We ran DFT (PBEsol) on the band of the O-H stretch of hydrogen-bonded OH bonded to Si (one mode per cell) at the reacting site before the step Hf-O-H* + Hf(NMe2)4 → Hf-O-Hf(NMe2)3* + HNMe2 (earlier: HfCl4 binds at O-H and loses Cl as HCl, then H2O replaces the grafted group's Cl with OH, releasing HCl (three times)) on (101)-oriented alpha-cristobalite SiO2 with 4.9 Q3 Si-OH surface sites per nm² (cell area 1.6 nm²) and found that its bond length averaged over the stretching bonds is 1.002 Å.
When the band of the symmetric Hf-O stretch of O bonded to Hf and Si (mixed with the Si-O stretch of O bonded to Hf and Si; one mode per cell) at the reacting site after the step O-H* + O-HfCl3* → (O)2HfCl2* + HCl (earlier: HfCl4 binds at O-H and loses Cl as HCl) on Si(100)-(2×1), with one OH and one H on each dimer, and every OH on the same side of the row (1.2 nm² cell) is calculated with rev-vdW-DF2 (remark: the product may have lower forms), the bond length averaged over the stretching bonds is 1.929 Å.